Formula & Space group & Method & Result \\
\hline
YGe$_2$TaO$_8$ & No. 119 & DFT-r2SCAN & Y 4d orbital occupancy per atom 1.1; band center ε_4d − E$_{VBM}$ of occupied Y states -2.60 eV; Ge 4s orbital occupancy per atom 0.5; band center ε_4s − E$_{VBM}$ of occupied Ge states -6.80 eV; Ge 4p orbital occupancy per atom 0.9; band center ε_4p − E$_{VBM}$ of occupied Ge states -3.82 eV \\
beta-LiAsSe$_2$ & - & DFT-r2SCAN & As 4s orbital occupancy per atom 1.8; band center ε_4s − E$_{VBM}$ of occupied As states -10.51 eV; As 4p orbital occupancy per atom 2.9; Se 4p orbital occupancy per atom 4.6; band center ε_4p − E$_{VBM}$ of occupied Se states -2.29 eV \\
C15H17NO2 & P21 & r²SCAN+rVV10 & C 2p orbital occupancy per atom 2.8; band center ε_2p − E$_{VBM}$ of occupied C states -4.85 eV; H 1s orbital occupancy per atom 0.7; band center ε_1s − E$_{VBM}$ of occupied H states -5.28 eV; O 2p orbital occupancy per atom 4.5; band center ε_2p − E$_{VBM}$ of occupied O states -3.56 eV \\
Ba$_3$La$_2$Cr$_2$Ti$_3$O$_{15}$ & No. 65 & r²SCAN+U & Cr 3d orbital occupancy per atom 4.1; band center ε_3d − E$_{VBM}$ of occupied Cr states -2.30 eV; Ti 3d orbital occupancy per atom 1.9; band center ε_3d − E$_{VBM}$ of occupied Ti states -3.98 eV; O 2p orbital occupancy per atom 5.0; band center ε_2p − E$_{VBM}$ of occupied O states -3.01 eV \\
Sc$_3$CSb & No. 221 & DFT-r2SCAN & Sb 5p orbital occupancy per atom 4.0; occupied Sb 5p band center relative to the Fermi level -3.97 eV \\
K$_2$In$_2$SnSe$_6$ & No. 12 & r²SCAN+rVV10 & K 3p orbital occupancy per atom 6.0; band center ε_3p − E$_{VBM}$ of occupied K states -13.49 eV; In 5s orbital occupancy per atom 1.0; band center ε_5s − E$_{VBM}$ of occupied In states -5.38 eV; In 5p orbital occupancy per atom 1.6; Sn 5s orbital occupancy per atom 1.2 \\
YAgUS$_4$ & No. 74 & r²SCAN+rVV10 & S 3p orbital occupancy per atom 4.6; occupied S 3p band center relative to the Fermi level -3.59 eV \\
Rb2VSe2S & C2/m & r²SCAN+rVV10 & S 3p orbital occupancy per atom 4.7; band center ε_3p − E$_{VBM}$ of occupied S states -3.35 eV \\
Pd$_4$Cu$_3$Sb & No. 51 & DFT-r2SCAN & Pd 4d orbital occupancy per atom 9.4; occupied Pd 4d band center relative to the Fermi level -3.18 eV; Cu 3d orbital occupancy per atom 9.8; occupied Cu 3d band center relative to the Fermi level -2.36 eV; Sb 5s orbital occupancy per atom 1.5; occupied Sb 5s band center relative to the Fermi level -10.54 eV \\
Mg$_2$PdSi & No. 194 & DFT-r2SCAN & Pd 4d orbital occupancy per atom 9.4; occupied Pd 4d band center relative to the Fermi level -4.55 eV; Si 3p orbital occupancy per atom 3.7; occupied Si 3p band center relative to the Fermi level -3.61 eV \\
Ba$_2$ZnIn$_4$Ga$_3$ & No. 115 & DFT-r2SCAN & In 5p orbital occupancy per atom 2.3; occupied In 5p band center relative to the Fermi level -2.88 eV; Ga 4s orbital occupancy per atom 1.2; occupied Ga 4s band center relative to the Fermi level -6.32 eV; Ga 4p orbital occupancy per atom 2.4; occupied Ga 4p band center relative to the Fermi level -2.80 eV \\
CaLaGa$_2$ & No. 225 & DFT-r2SCAN & Ga 4p orbital occupancy per atom 2.2; occupied Ga 4p band center relative to the Fermi level -1.51 eV \\
Sr$_2$Pt$_2$GaAl & No. 72 & DFT-r2SCAN & Pt 5d orbital occupancy per atom 9.2; occupied Pt 5d band center relative to the Fermi level -3.49 eV; Ga 4s orbital occupancy per atom 1.4; occupied Ga 4s band center relative to the Fermi level -6.42 eV; Ga 4p orbital occupancy per atom 2.3; occupied Ga 4p band center relative to the Fermi level -3.36 eV \\
La2Rh3IrSi4 & P-4m2 & DFT-r2SCAN & La 5d orbital occupancy per atom 2.2; occupied La 5d band center relative to the Fermi level -3.04 eV; La 4f orbital occupancy per atom 0.2; occupied La 4f band center relative to the Fermi level -2.37 eV; Rh 4d orbital occupancy per atom 8.3; occupied Rh 4d band center relative to the Fermi level -3.47 eV \\
Na$_3$Fe(AsO$_4$)(BO$_3$) & No. 11 & r²SCAN+U & Fe 3d orbital occupancy per atom 5.6; band center ε_3d − E$_{VBM}$ of occupied Fe states -6.10 eV; B 2p orbital occupancy per atom 1.1; band center ε_2p − E$_{VBM}$ of occupied B states -3.90 eV; As 4s orbital occupancy per atom 0.5; band center ε_4s − E$_{VBM}$ of occupied As states -9.52 eV \\
Y$_4$Pt$_3$Ag & No. 166 & DFT-r2SCAN & Y 4d orbital occupancy per atom 2.1; occupied Y 4d band center relative to the Fermi level -2.78 eV; Pt 5d orbital occupancy per atom 9.0; occupied Pt 5d band center relative to the Fermi level -3.48 eV; Ag 4d orbital occupancy per atom 9.7; occupied Ag 4d band center relative to the Fermi level -5.51 eV \\